DFT results

ordered Ga$_{0.25}$Al$_{0.75}$N(10$\bar{1}$) [Cm, monoclinic]
functional: band alignment in G0W0 (on r2SCAN's bands)
G0W0 ionization potential: 7.42 eV
G0W0 electron affinity of the most stable surface: 1.88 eV

Hf$_{9}$N$_{18}$Zn$_{8}$(10$\bar{1}$0) [P3m1, trigonal]
functional: DFT-r2SCAN
E$_{surf}$: 1.40 J m⁻²

Ni$_{2}$O$_{14}$Re$_{2}$TeTi(0001) [P3, trigonal]
functional: r2SCAN+U+rVV10
remark: from the mean of two unlike faces
ionization potential (semilocal DFT): 9.19 eV
semilocal electron affinity χ = E$_{vac}$ − E$_{C}$: 6.42 eV

BaCu$_{2}$Si(11$\bar{2}$0) [P6$_{3}$/mmc, hexagonal]
functional: DFT-r2SCAN
electron work function: 2.79 eV

As$_{4}$Au$_{10}$P$_{8}$PdTl$_{6}$Zn [Pm, monoclinic]
functional: DFT (LDA)
ΔE$_{f}$: -0.09 eV atom⁻¹

GaISe [R3m, rhombohedral]
functional: r2SCAN+D4
volume per atom: 30.1 Å^3/atom

Dy$_{8}$O$_{27}$Si$_{8}$ [P2/m, monoclinic]
functional: derived from HSE06, and from the study of self-trapping (r2SCAN, with the carrier's self-interaction removed), with any spin-orbit correction
remark: 4f levels left out
computed conduction band minimum relative to the small hole polaron level, with any spin-orbit correction to E$_{g}$: 2.18 eV

AgCsHfSSe$_{2}$ [Pnma, orthorhombic]
functional: r2SCAN+rVV10
shear modulus μ: 22 GPa
Young's modulus of elasticity: 56 GPa